Computed values

Cd3Pd2Mg (P6/mmm, #191), in the unit cell of MgPd2Zn3 / HSEsol / near-Fermi-level density of states (DOS, window half-width ≈ 0.2 eV): 0.303 states/eV per atom
Sn2Au5 (P4/mmm, #123) / r2SCAN / near-Fermi-level density of states (DOS, window half-width ≈ 0.2 eV): 0.271 states/eV per atom
SbB3P2As2 (P3m1), on the lattice of AlB3P2As2 / r2SCAN+D3(BJ)-ATM+SOC / near-Fermi-level density of states (DOS, window half-width ≈ 0.2 eV): 0.319 states/eV per atom
NbHf3C4 (P4/mmm, #123) / PBEsol / near-Fermi-level density of states (DOS, window half-width ≈ 0.2 eV): 0.213 states/eV per atom / polycrystalline shear modulus in the Voigt-Reuss-Hill approximation: 204.6 GPa / Young's modulus (Voigt–Reuss–Hill average): 488.8 GPa / elastic stiffness constant C11: 527.8 GPa / elastic stiffness constant C12: 162.6 GPa / elastic stiffness constant C13: 106.4 GPa
InHf5 (P4/mmm, #123), in the unit cell of Nb5In / HSE06 / near-Fermi-level density of states (DOS, window half-width ≈ 0.2 eV): 0.977 states/eV per atom
Ti2MgC (P63/mmc, #194) / AM05+SOC / near-Fermi-level density of states (DOS, window half-width ≈ 0.2 eV): 0.780 states/eV per atom
Al4AsSbBi2 (P2/m, #10), under 2 GPa / PBEsol / near-Fermi-level density of states (DOS, window half-width ≈ 0.2 eV): 0.422 states/eV per atom
CaLu2AlO (P4/mmm) / PBEsol / near-Fermi-level density of states (DOS, window half-width ≈ 0.2 eV): 0.429 states/eV per atom / polycrystalline shear modulus in the Voigt-Reuss-Hill approximation: 58.76 GPa / Young's modulus (Voigt–Reuss–Hill average): 142.4 GPa / elastic stiffness constant C11: 169.0 GPa / elastic stiffness constant C12: 59.95 GPa / elastic stiffness constant C13: 34.76 GPa
PdPtRhY (Pmmm, #47) / PBEsol / near-Fermi-level density of states (DOS, window half-width ≈ 0.2 eV): 1.060 states/eV per atom / average v_F: 3.388 10⁵ m/s / polycrystalline shear modulus in the Voigt-Reuss-Hill approximation: 75.10 GPa / Young's modulus (Voigt–Reuss–Hill average): 197.0 GPa / Drude plasma energy ħω_p averaged over directions: 5.023 eV / ⟨ρλ⟩ (orientational average): 7.964 10⁻¹⁶ Ω m²
Ti2CN (I41/amd, #141) / HISS / near-Fermi-level density of states (DOS, window half-width ≈ 0.2 eV): 0.222 states/eV per atom
Al4CuAg2Ir (P3m1, #156), +1.6% [11-20] uniaxial strain, lateral dimensions fixed / HSE06 / near-Fermi-level density of states (DOS, window half-width ≈ 0.2 eV): 0.198 states/eV per atom / strain energy E_s: 2.603 meV per atom / uniaxial stress (+ tensile, − compressive): 3.117 GPa
Cu4Al2Ca (I4/mmm, #139) / PBEsol / near-Fermi-level density of states (DOS, window half-width ≈ 0.2 eV): 0.332 states/eV per atom / polycrystalline shear modulus in the Voigt-Reuss-Hill approximation: 49.29 GPa / Young's modulus (Voigt–Reuss–Hill average): 127.5 GPa / elastic stiffness constant C11: 181.6 GPa / elastic stiffness constant C12: 88.08 GPa / elastic stiffness constant C13: 44.31 GPa
WV2C2 (R3m, #160) / r2SCAN / near-Fermi-level density of states (DOS, window half-width ≈ 0.2 eV): 0.649 states/eV per atom / Drude plasma energy ħω_p averaged over directions: 5.417 eV / intraband plasma energy for polarisation parallel to the basal plane: 5.071 eV / c-axis Drude plasma frequency: 6.050 eV / ⟨ρλ⟩ (orientational average): 7.359 10⁻¹⁶ Ω m² / ab-plane ρ × λ: 8.076 10⁻¹⁶ Ω m²
InIr2W (P4/mmm, #123) / PBEsol / near-Fermi-level density of states (DOS, window half-width ≈ 0.2 eV): 0.437 states/eV per atom / average v_F: 6.987 10⁵ m/s / polycrystalline shear modulus in the Voigt-Reuss-Hill approximation: 116.7 GPa / Young's modulus (Voigt–Reuss–Hill average): 303.7 GPa / elastic stiffness constant C11: 495.1 GPa / elastic stiffness constant C12: 119.4 GPa
Ag2CuAu3 (C2/m, #12), uniaxial strain ε = +3% along [010] / HSE06 / near-Fermi-level density of states (DOS, window half-width ≈ 0.2 eV): 0.220 states/eV per atom / strain energy E_s: 1.598 meV per atom / uniaxial stress (+ tensile, − compressive): 0.567 GPa
GaPd (Pm-3m, #221) / r2SCAN+SOC / near-Fermi-level density of states (DOS, window half-width ≈ 0.2 eV): 0.333 states/eV per atom
Sn2S2SeTe (P3m1, #156) / rVV10 / near-Fermi-level density of states (DOS, window half-width ≈ 0.2 eV): 0.296 states/eV per atom
TaNb4Mo (Cmmm), +2% uniaxial strain along [100] / HSE06 / near-Fermi-level density of states (DOS, window half-width ≈ 0.2 eV): 0.941 states/eV per atom / strain energy E_s: 4.974 meV per atom / uniaxial stress (+ tensile, − compressive): 4.470 GPa
Mg2Sr2SiGe (P4mm, #99) / PBEsol / near-Fermi-level density of states (DOS, window half-width ≈ 0.2 eV): 0.106 states/eV per atom / polycrystalline shear modulus in the Voigt-Reuss-Hill approximation: 32.25 GPa / Young's modulus (Voigt–Reuss–Hill average): 77.74 GPa / elastic stiffness constant C11: 92.69 GPa / elastic stiffness constant C12: 15.04 GPa / elastic stiffness constant C13: 27.54 GPa
PtIrMoTa (Pmmm, #47) / MS-PBEl / near-Fermi-level density of states (DOS, window half-width ≈ 0.2 eV): 0.464 states/eV per atom / average v_F: 6.660 10⁵ m/s
PtSe (R3m, #160), biaxial ε_∥ = +3%, (0001) plane / HSE06 / near-Fermi-level density of states (DOS, window half-width ≈ 0.2 eV): 0.392 states/eV per atom / strain energy E_s: 18.09 meV per atom / half-trace of the in-plane stress tensor (compression negative): 4.673 GPa
Os3As2 (P-3m1), +4.5% shear strain between [0001] and [11-20] / r2SCAN+SOC / near-Fermi-level density of states (DOS, window half-width ≈ 0.2 eV): 0.692 states/eV per atom / strain energy E_s: 8.784 meV per atom / τ: 3.923 GPa
RhFe2Ta (I4/mmm, #139) / r2SCAN / near-Fermi-level density of states (DOS, window half-width ≈ 0.2 eV): 0.519 states/eV per atom / average v_F: 4.082 10⁵ m/s / spin polarization near the Fermi level: -56.99 % / polycrystalline shear modulus in the Voigt-Reuss-Hill approximation: 40.57 GPa / Young's modulus (Voigt–Reuss–Hill average): 114.2 GPa / elastic stiffness constant C11: 273.7 GPa
Al4MoTi3 (C2/m, #12) / HSE06 / near-Fermi-level density of states (DOS, window half-width ≈ 0.2 eV): 0.512 states/eV per atom